Calculated properties

compound & symmetry & method & DOS at the Fermi level [per eV per atom] \\
\hline
Ca-Y-Pt compound CaY$_{2}$Pt$_{2}$ & P4/mbm & DFT-r2SCAN & 0.79 \\
La-Rh-Ag compound La$_{5}$Rh$_{2}$Ag$_{2}$ & Cmce & DFT-r2SCAN & 1.05 \\
K2AgPdF6 & Fm-3m & DFT-r2SCAN & 0.13 \\
Mn-Ni-Zn compound MnNi$_{5}$Zn$_{4}$ & P4/mmm & DFT-r2SCAN & 0.37 \\
Ti-Pd-Cu compound TiPd$_{2}$Cu & I4/mmm & DFT-r2SCAN & 0.46 \\
cerium magnesium nickel arsenide CeMgNi$_{2}$As$_{2}$ & P$\bar{3}$m1 & DFT-r2SCAN & 0.65 \\
Ba-Mg-In-Sn compound Ba$_{2}$Mg$_{4}$InSn$_{3}$ & P$\bar{4}$m2 & DFT-r2SCAN & 0.29 \\
HfMn2Al5 & I4/mmm & DFT-r2SCAN & 0.33 \\
zirconium gallium silicide Zr$_{2}$GaSi & Amm2 & DFT-r2SCAN & 0.41 \\
Y$_{6}$AsP$_{2}$Te$_{3}$ & C2/m & r²SCAN+rVV10 & 0.38 \\
lanthanum cobalt palladium iodide La$_{4}$CoPdI$_{2}$ & P2/m & r²SCAN+rVV10 & 0.61 \\
Y$_{4}$CO$_{3}$ & P2/c & DFT-r2SCAN & 0.25 \\
Mg-Pd-Au-Ga compound Mg$_{3}$Pd$_{2}$AuGa$_{3}$ & P$\bar{6}$2m & DFT-r2SCAN & 0.29 \\
SrPtAs2 & P2/m & DFT-r2SCAN & 0.11 \\
Li-Rh-Sn compound LiRhSn$_{4}$ & I4/mcm & DFT-r2SCAN & 0.20 \\
scandium iron cobalt silicide ScFeCoSi$_{2}$ & I$\bar{4}$m2 & DFT-r2SCAN & 0.43 \\
Ba3Te2 & R-3m & r²SCAN+rVV10 & 0.37 \\
Sc5Ni2Sb & I4/mcm & DFT-r2SCAN & 0.82 \\
Sc-Os-Zn compound Sc$_{6}$OsZn$_{5}$ & Cmmm & DFT-r2SCAN & 0.65 \\
scandium tungsten carbide ScWC$_{2}$ & P6$_{3}$/mmc & DFT-r2SCAN & 0.74 \\
Mg2Ag3Zn4 & C2/m & DFT-r2SCAN & 0.26 \\
barium calcium gold telluride BaCaAuTe$_{3}$ & Cmcm & r²SCAN+rVV10 & 0.53 \\
Co-Ni-Ir compound Co$_{4}$Ni$_{2}$Ir$_{3}$ & C2/m & DFT-r2SCAN & 1.00 \\
BaPt2InGa & P4/nmm & DFT-r2SCAN & 0.50 \\